Computed values

We ran r²SCAN on HfFe2B2 [I4/mmm] and found that its net magnetization is 0.79 μB/atom.
When Sr3Ni2Ge3 [Cmcm] is calculated with r²SCAN, the heat of formation is -0.48 eV per atom.
We ran r²SCAN on La6MgGe2 [Immm] and found that its heat of formation is -0.48 eV per atom.
When Ba2LaMoO6 [C2/m] is calculated with r2SCAN+U, the density of states effective mass for electrons is 2.0 m_0, the CB effective density of states at room temperature is 6.9e+19 cm^-3, the separation between the lowest conduction band and the next one of the same spin is 0.18 eV, the hole effective mass mp* is 5.8 m_0, the mdh* is 8.3 m_0 and the valence band effective density of states Nv at room temperature is 6e+20 cm^-3.
We ran r²SCAN on Ti5Ru4Ir [P4/mmm] and found that its CIE L* is 81, its a* value is 1, its CIELAB yellow-blue coordinate b* is -3 and its colour coordinate C* (CIELAB) is 3.
We ran HSE on Mg2NiRuAs2 [Ibam] and found that its calculated bandgap energy is 0.00 eV.
We ran r²SCAN on Mg3CoAl3Ge2 [P-62m] and found that its mean imaginary part of the interband dielectric function from 800 to 2500 nm is 11.
When MgPd3Au12 [P4/mmm] is calculated with r²SCAN, the electric field gradient Vzz at Mg is -0.14 ×10²¹ V/m², the EFG asymmetry parameter η at the Mg site is 0.00, the Mg NQCC (absolute value) is 0.689 MHz and the highest pure quadrupole resonance frequency of magnesium is 0.207 MHz.
When C3H5N13O2 [C2/c] is calculated with r2SCAN+rVV10, the heat of formation is 0.11 eV per atom.
We ran r2SCAN shifted to the HSE06 gap on LiSrTa2O6(OH) [Ama2] and found that its energy at which direct absorption first reaches 1 per micrometre is 4.67 eV, its calculated absorption edge offset above Eg is 0.78 eV, its energy at which direct absorption first reaches 10 per micrometre is 5.05 eV, its 589 nm absorption coefficient due to k-conserving transitions is 0.00 per μm and its ideal solar cell efficiency η (thickness L = 0.5 μm, direct absorption) is 0.0 %.
We ran r²SCAN on Sc2RhIn8 [P4/mmm] and found that its modulus of elasticity in shear is 31.2 GPa, its Young's modulus of elasticity is 82.2 GPa, its Poisson's ratio is 0.32, its mass density is 7.59 g/cc, its bulk modulus of elasticity is 74.7 GPa and its universal anisotropy index (5G_V/GR + KV/KR − 6) is 0.13.
We ran r2SCAN+U on YFeGe2O7 [C2/m] and found that its modulus of elasticity in shear is 28.8 GPa, its Young's modulus of elasticity is 79.9 GPa, its Poisson's ratio is 0.39, its mass density is 4.90 g/cc, its bulk modulus of elasticity is 106 GPa and its universal anisotropy index (5G_V/GR + KV/KR − 6) is 16.
We ran r²SCAN on Cu3CoS4 [I-42m] and found that its number of electrons in occupied 3d states per Cu atom is 9.5, its occupied Cu 3d band center relative to the Fermi level is -2.62 eV, its number of electrons in occupied 3d states per Co atom is 7.5, its occupied Co 3d band center relative to the Fermi level is -2.60 eV, its number of electrons in occupied 3p states per S atom is 4.8 and its occupied S 3p band center relative to the Fermi level is -3.75 eV.
When Ba2FeRhO6 [Fm-3m] is calculated with r2SCAN+U, the absorptive part of the interband relative permittivity at 3 eV is 4.3 and the absorptive part of the interband relative permittivity at 5 eV is 2.9.
We ran r2SCAN+rVV10 on FrCmS2 [R-3m] and found that its density of states effective mass for electrons is 0.89 m_0, its CB effective density of states at room temperature is 2.1e+19 cm^-3, its separation between the lowest conduction band and the next one of the same spin is 0.34 eV, its hole effective mass mp* is 1.4 m_0, its mdh* is 2.8 m_0 and its valence band effective density of states Nv at room temperature is 1.2e+20 cm^-3.
When SrY2S4 [Pnma] is calculated with r²SCAN, the modulus of elasticity in shear is 34.1 GPa, the Young's modulus of elasticity is 86.7 GPa, the Poisson's ratio is 0.27, the mass density is 3.79 g/cc, the bulk modulus of elasticity is 62.3 GPa and the universal anisotropy index (5G_V/GR + KV/KR − 6) is 0.22. Measurements on it find a density of 3.82 g/cm³ (orthorhombic, X-ray density).
When Mg2CdPuO6 [R3] is calculated with r2SCAN+U, the average QTAIM atomic volume of Mg is 4.8 Å^3, the average QTAIM atomic volume of Cd is 14.2 Å^3, the average QTAIM atomic volume of Pu is 14.0 Å^3 and the average QTAIM atomic volume of O is 14.0 Å^3.
When Ca2ZnSnO5 [Cmc21] is calculated with r²SCAN, the conduction-band effective mass along a is 0.30 m_0, the me* along b is 0.35 m_0 and the electron effective mass along the c axis is 0.37 m_0.
We ran r²SCAN on Ba2PdAu3In4 [P-4m2] and found that its g(EF) is 0.53 per eV per atom.
When Rb2ThI4Br2 [C2/m] is calculated with r2SCAN+rVV10, the electric field gradient Vzz at Rb is -1.98 ×10²¹ V/m², the EFG asymmetry parameter η at the Rb site is 0.07, the Rb NQCC (absolute value) is 6.41 MHz, the highest pure quadrupole resonance frequency of rubidium is 3.21 MHz, the electric field gradient Vzz at Th is -15.8 ×10²¹ V/m² and the EFG asymmetry parameter η at the Th site is 0.24.
When Zn3Fe8GaO16 [Pm] is calculated with r2SCAN+U, the average QTAIM atomic volume of Zn is 10.8 Å^3, the average QTAIM atomic volume of Fe is 7.7 Å^3, the average QTAIM atomic volume of Ga is 9.1 Å^3 and the average QTAIM atomic volume of O is 12.4 Å^3.
When In3Sn [Fm-3m] is calculated with r²SCAN, the absorptive part of the interband relative permittivity at 3 eV is 4.2 and the absorptive part of the interband relative permittivity at 5 eV is 0.84.
We ran r2SCAN shifted to the HSE06 gap on K3NaBe2H8 [P-3m1] and found that its energy at which direct absorption first reaches 1 per micrometre is 6.10 eV, its calculated absorption edge offset above Eg is 0.49 eV, its energy at which direct absorption first reaches 10 per micrometre is 6.43 eV, its 589 nm absorption coefficient due to k-conserving transitions is 0.00 per μm and its ideal solar cell efficiency η (thickness L = 0.5 μm, direct absorption) is 0.0 %.
We ran r2SCAN+rVV10 on C9H13NO4 [Cc] and found that its density of states effective mass for electrons is 7.2 m_0, its CB effective density of states at room temperature is 4.8e+20 cm^-3, its spacing of the two lowest CBs is 0.00 eV, its hole effective mass mp* is 7.8 m_0, its mdh* is 11 m_0 and its valence band effective density of states Nv at room temperature is 9.3e+20 cm^-3.